Calculated properties

orthorhombic LaYNi2Si4 [#38]; r²SCAN; modulus of rigidity 72.4 GPa; elastic modulus (E) 181 GPa; Poisson's ratio ν 0.25; mass density 5.56 g/cm^3; bulk modulus under hydrostatic loading 121 GPa; A^U 0.21
monoclinic Mn2CrSbO6 [#14]; r²SCAN+U; modulus of rigidity 94.0 GPa; elastic modulus (E) 243 GPa; Poisson's ratio ν 0.29; mass density 5.92 g/cm^3; bulk modulus under hydrostatic loading 193 GPa; A^U 0.09
orthorhombic W3Ni2Ir2 [#65]; r²SCAN; modulus of rigidity 155 GPa; elastic modulus (E) 401 GPa; Poisson's ratio ν 0.29; mass density 18.2 g/cm^3; bulk modulus under hydrostatic loading 325 GPa; A^U 0.67
orthorhombic Ba3SrAs2N [#71]; r²SCAN+rVV10; modulus of rigidity 22.9 GPa; elastic modulus (E) 57.7 GPa; Poisson's ratio ν 0.26; mass density 5.06 g/cm^3; bulk modulus under hydrostatic loading 39.3 GPa; A^U 0.31
rhombohedral Ba2Mg3In [#166]; r²SCAN; modulus of rigidity 16.3 GPa; elastic modulus (E) 40.5 GPa; Poisson's ratio ν 0.24; mass density 3.91 g/cm^3; bulk modulus under hydrostatic loading 26.4 GPa; A^U 0.04
Hf2TaRh [P4/mmm]; r²SCAN; modulus of rigidity 69.4 GPa; elastic modulus (E) 183 GPa; Poisson's ratio ν 0.32; mass density 14.4 g/cm^3; bulk modulus under hydrostatic loading 168 GPa; A^U 0.35
tetragonal BaAu2SnSb [#119]; r²SCAN+rVV10; modulus of rigidity 20.8 GPa; elastic modulus (E) 56.6 GPa; Poisson's ratio ν 0.36; mass density 9.73 g/cm^3; bulk modulus under hydrostatic loading 69.5 GPa; A^U 0.71
cubic ScHfW4 [#216]; r²SCAN; modulus of rigidity 83.6 GPa; elastic modulus (E) 222 GPa; Poisson's ratio ν 0.33; mass density 14.6 g/cm^3; bulk modulus under hydrostatic loading 211 GPa; A^U 0.17
tetragonal Pd7SnBi2P2 [#139]; r²SCAN; modulus of rigidity 36.4 GPa; elastic modulus (E) 98.8 GPa; Poisson's ratio ν 0.36; mass density 9.72 g/cm^3; bulk modulus under hydrostatic loading 117 GPa; A^U 0.92
Hg3ZnTe4 [I-42m]; r²SCAN+rVV10; modulus of rigidity 15.5 GPa; elastic modulus (E) 41.8 GPa; Poisson's ratio ν 0.35; mass density 7.43 g/cm^3; bulk modulus under hydrostatic loading 45.2 GPa; A^U 1.1
BaPt3 [R-3m]; r²SCAN; modulus of rigidity 34.2 GPa; elastic modulus (E) 90.7 GPa; Poisson's ratio ν 0.33; mass density 12.2 g/cm^3; bulk modulus under hydrostatic loading 79.8 GPa; A^U 25
cubic double perovskite Sr2CdWO6 [#225]; r²SCAN; modulus of rigidity 49.7 GPa; elastic modulus (E) 133 GPa; Poisson's ratio ν 0.34; mass density 6.77 g/cm^3; bulk modulus under hydrostatic loading 141 GPa; A^U 0.86
cubic ScMgRh2 [#225]; r²SCAN; modulus of rigidity 65.5 GPa; elastic modulus (E) 170 GPa; Poisson's ratio ν 0.30; mass density 7.32 g/cm^3; bulk modulus under hydrostatic loading 141 GPa; A^U 0.00
orthorhombic EuAg [#62]; r²SCAN; modulus of rigidity 15.4 GPa; elastic modulus (E) 40.4 GPa; Poisson's ratio ν 0.31; mass density 7.48 g/cm^3; bulk modulus under hydrostatic loading 35.6 GPa; A^U 0.46
Sc4Ag3In [R-3m]; r²SCAN; modulus of rigidity 32.5 GPa; elastic modulus (E) 86.5 GPa; Poisson's ratio ν 0.33; mass density 6.24 g/cm^3; bulk modulus under hydrostatic loading 84.8 GPa; A^U 1.9
monoclinic La2Mg3Ni2Ga [#8]; r²SCAN; modulus of rigidity 29.4 GPa; elastic modulus (E) 75.9 GPa; Poisson's ratio ν 0.29; mass density 5.28 g/cm^3; bulk modulus under hydrostatic loading 59.5 GPa; A^U 1.1
triclinic C12H13N3S [#2]; r²SCAN+rVV10; modulus of rigidity 3.8 GPa; elastic modulus (E) 10.4 GPa; Poisson's ratio ν 0.36; mass density 1.40 g/cm^3; bulk modulus under hydrostatic loading 11.8 GPa; A^U 7.3
trigonal PbB2O3F2 [#157]; r²SCAN; modulus of rigidity 58.6 GPa; elastic modulus (E) 139 GPa; Poisson's ratio ν 0.19; mass density 6.24 g/cm^3; bulk modulus under hydrostatic loading 64.2 GPa; A^U 1.5
orthorhombic Pd4Ge [#65]; r²SCAN; modulus of rigidity 50.7 GPa; elastic modulus (E) 138 GPa; Poisson's ratio ν 0.36; mass density 10.5 g/cm^3; bulk modulus under hydrostatic loading 163 GPa; A^U 0.33
tetragonal Ti2MoSb [#123]; r²SCAN; modulus of rigidity 68.8 GPa; elastic modulus (E) 179 GPa; Poisson's ratio ν 0.30; mass density 7.54 g/cm^3; bulk modulus under hydrostatic loading 153 GPa; A^U 0.29
CrIr5 [Cmmm]; r²SCAN; modulus of rigidity 221 GPa; elastic modulus (E) 541 GPa; Poisson's ratio ν 0.22; mass density 20.1 g/cm^3; bulk modulus under hydrostatic loading 327 GPa; A^U 0.25
hexagonal Ca2Mg3Zn3Ge3 [#189]; r²SCAN; modulus of rigidity 42.4 GPa; elastic modulus (E) 102 GPa; Poisson's ratio ν 0.21; mass density 4.18 g/cm^3; bulk modulus under hydrostatic loading 58.0 GPa; A^U 0.16
monoclinic Sr3Ga2As4 [#15]; r²SCAN+rVV10; modulus of rigidity 29.1 GPa; elastic modulus (E) 73.0 GPa; Poisson's ratio ν 0.25; mass density 4.86 g/cm^3; bulk modulus under hydrostatic loading 49.1 GPa; A^U 0.48 [experimental value: density = 4.847 g/cm³ (single crystal, 200 K, calculated from X-ray cell)]
Ti4Te5S [C2/m]; r²SCAN; modulus of rigidity 36.9 GPa; elastic modulus (E) 89.8 GPa; Poisson's ratio ν 0.22; mass density 6.07 g/cm^3; bulk modulus under hydrostatic loading 51.8 GPa; A^U 0.19